trigonal Cd$_3$ZnSe$_3$Te [P3m1] / PBEsol+D3(BJ) / atomic volume 27.1 Å^3/atom
rhombohedral MgCdSn$_2$O$_6$ [R3], ε_[1$\bar{1}$00] = +1%, uniaxial / PBEsol / calculated E$_g$ 1.67 eV
monoclinic WGeSi [C2/m] / PET-OMAD-S (machine-learned potential) / isotropic shear modulus μ (Hill approximation) 151.9 GPa / modulus of elasticity (Hill average) 363.5 GPa / VRH Poisson's ratio 0.196 / longitudinal wave velocity of the polycrystalline aggregate 6.010 km s⁻¹ / v$_t$ (polycrystal) 3.694 km s⁻¹ / Debye temperature from elastic constants 501.8 K
tetragonal LaRhSi$_3$ [I4mm] / r2SCAN (remark: doubtful: it includes the strain energy of another functional's geometry) / ΔH$_f$ -0.86 eV atom⁻¹
orthorhombic MnCoPdNi [Pmm2] / WC / density of electronic states g(E) within roughly 0.2 eV on either side of the Fermi level 0.863 states/eV per atom / average Fermi velocity 2.627 10⁵ m/s / electron spin polarization in an energy window around E$_F$ -35.27 % / largest on-site spin moment 3.239 Bohr magnetons
NiAs-type ZrTe [P63/mmc] / LAK / ΔH$_f$ -0.78 eV atom⁻¹
monoclinic ZrGeSi$_2$O$_8$ [C2/m], under 2 GPa pressure / MS2 / atomic volume 9.4 Å^3/atom
rhombohedral ordered Sc$_{0.5}$In$_{0.5}$N [R$\bar{3}$m], under biaxial strain of -2.4% in the (0001) plane, other dimensions fixed / PBEsol / energy relative to the unstrained structure 22.64 meV atom⁻¹ / mean in-plane normal stress in the tension-positive convention -13.46 GPa
orthorhombic HfGeTe$_4$ [Cmc2$_1$] / HSE06@PBE / calculated smallest valence-to-conduction band gap at the same k-point 0.589 eV
hexagonal Zr$_3$Al$_3$C$_5$ [P6$_3$/mmc], biaxial ε$_∥$ = +2%, (0001) plane / PBEsol / atomic volume 12.4 Å^3/atom
SnCdO2 [Cm] / HSE06@PBE / calculated smallest valence-to-conduction band gap at the same k-point 1.782 eV
Ni$_2$PClBr$_2$, two-dimensional (2D) nanosheet, uniaxial strain ε$_{yy}$ = -3%, y in-plane and ⊥ shortest lattice vector / RPBE / magnetization M 0.19 μB per atom
tetragonal Li$_3$AgCl$_3$Br [I4mm], +2% [110] uniaxial strain, lateral dimensions fixed / PBE / static dielectric constant ε$_0$ 16.8
hexagonal Y$_2$MnFeO$_6$ [P$\bar{6}$m2] / PBEsol (remark: not the ground state) / a-axis lattice constant 3.560 Å / unit-cell edge length c 11.16 Å / theoretical density 5.215 g/cm^3 / mean nearest-neighbour (NN) spacing 1.971 Å / distance from iron to the closest atom in its first coordination shell 1.853 Å / longest Fe bond length in the first coordination shell 2.055 Å
monoclinic In$_5$Ga$_3$Se$_5$S$_3$ [Pm], biaxial ε$_∥$ = +2%, (001) plane / PBE+D3 / atomic volume 28.0 Å^3/atom
orthorhombic Pb$_3$SnTi$_2$O$_9$ [Pmm2] / PBE / conduction-band effective mass 0.79 m_e